Simulation summary

crystal & space group & system & theory & result & lab value \\
\hline
NaHS & P2$_{1}$/m, monoclinic & - & LDA & formation energy per atom -0.80 eV/atom & NaHS (R-3m): formation enthalpy = -237.23 kJ/mol (298 K) \\
B1 ScN(001) slab & - & d$_{slab}$ = 13.6 Å & PBE & work function 3.56 eV & - \\
BaSnF4 & - & neutral Ba vacancy in a sheet, 24-atom cell & PBEsol & vertical height h between the lowest and highest atoms 9.080 Å; mean outward displacement of first-shell atoms from the defect site 0.378 Å; max. displacement of host atoms 1.080 Å & - \\
SnGe & P63mc & - & r2SCAN+D3(BJ) & near-Fermi-level density of states (DOS, window half-width ≈ 0.2 eV) 0.017 states/eV per atom & - \\